When monoclinic SrSbO₂Cl(010) [P2₁/m] (film thickness 4.2 Å) is calculated with HSEsol, the computed smallest direct gap is 3.884 eV.